DFT-r2SCAN gives HfPd2Pt6 (space group P6_3/mcm) a ρ of 18.52 g cm⁻³, a signed distance to the hull of all other phases (positive above) of 39 meV per atom, a cohesion energy of 5.91 eV per atom and a density of states at the Fermi level of 0.84 per eV per atom.

r2SCAN+rVV10 gives Sr2Bi2O5 (space group P-3) a formation energy of -2.06 eV per atom.

DFT-r2SCAN predicts that the LiTl2In3F12(0001) surface (space group R-3m) has a valence band maximum below the vacuum level of 7.17 eV.

DFT-r2SCAN gives Sc5ZrN6 (space group C2/m) a Wulff shape elongation of 1, a flatness of the Wulff construction of 1, a Wulff area fraction of the main facet family of 67 %, an average surface energy of the equilibrium crystal shape of 1.43 J/m^2, an E_form (5 nm NP) of -2.026 eV per atom and a sphericity of the Wulff shape of 0.81.

DFT-HSE06 predicts that Be3Al4O9 (space group P1) has a computed bandgap energy of 6.81 eV.

DFT-r2SCAN gives Ca12Te4O25 (space group P1) a formation energy of -2.53 eV per atom.

DFT-HSE06 gives FeGaO3 (gallium iron oxide) (space group R-3) an atomic volume of 9.9 Å3/atom.

DFT-r2SCAN predicts that the RbNaGe2O5(102) surface (space group P2_1/c) (remark: perhaps lowered by a distortion) has a surface energy of 0.66 J/m^2.

DFT-r2SCAN gives BaTa2O6 (barium metatantalate) (space group Pbam) a ρ of 7.93 g cm⁻³, a signed distance to the hull of all other phases (positive above) of -47 meV per atom and a cohesion energy of 7.17 eV per atom. In the lab, BaTa2O6 (hexagonal, P6/mmm) shows a density of 7.65 g/cm³ (experimental density).

DFT-r2SCAN gives the (01-12) surface of Na2Ba3Ca5B6N12 (space group R-3m) (remark: may be polar) a surface energy of 1.50 J/m^2.

DFT-r2SCAN gives Ba9Sr2Si4O19 (space group I4mm) a formation energy of -3.10 eV per atom.

DFT-r2SCAN gives NdSbSiO6 (space group P312) an atomic volume of 12.3 Å3/atom.